Formula, Space group, Case, Method, Remark, Result
fluorite-type PtAl2, Fm-3m, -, DFT-HSE06, -, DOS within ~0.4 eV of EF 0.338 states/eV per atom
tetragonal AgIn4, I4/m, "(001) surface, 7.3 Å film", PET-OMat-S (machine-learned potential), doubtful: the cell's symmetry or starting geometry may have kept it from a lower structure, surface energy γ 0.2 J m-2
InGa3AlP5, Cm, -, r2SCAN+D4, -, E_f -0.5 eV atom⁻¹
hexagonal BaIr, P63/mmc, "V_Ba[0], 32-atom cell, Ba-rich", r2SCAN+D3(BJ)+SOC, doubtful: it includes the strain energy of another functional's geometry, energy of formation 3.5 eV